First-principles data

According to rev-vdW-DF2, MoTiSe3Te [P2_1/m, No. 11] has a formation energy of -0.80 eV per atom.

According to DFT-PBE, 2H-SiGe (-2.4% equibiaxial strain in (0001)) has a volume of 21.2 Å³ per atom.